DFT results

formula  space group  experiment  method  shear modulus G [GPa]  E [GPa]
CsKSc8Zr6N16  P2/m  -  DFT-r2SCAN  110  274
RbAgCuVS4  Ama2  -  DFT-r2SCAN  9  23
Ti2Ga5Ge  P4/mmm  -  DFT-r2SCAN  82  198
Ca3Lu2Ge5  Cmcm  -  DFT-r2SCAN  46  112
GaMo7Si15AsO48  P1  -  r2SCAN+U  67  168
vanadium pentoxide  C2/m  -  r2SCAN+rVV10  30  77
LiAlSi2N4  Pbca  -  DFT-r2SCAN  115  287
CoNi  P-6m2  CoNi (fcc, Fm-3m): shear modulus = 69.6 GPa, Young's modulus = 183.4 GPa (tensile test)  DFT-r2SCAN  100  262